DFT results

formula  space group  functional  lowest zone-center optical phonon frequency (negative if imaginary) [cm⁻¹]  average κL at 300 K [W/m·K]  isotopically pure lattice thermal conductivity κ_pure at 300 K, averaged over x, y and z [W/m·K]
In3AlP4  Amm2  GGA-PBEsol  52.60  28.97  29.09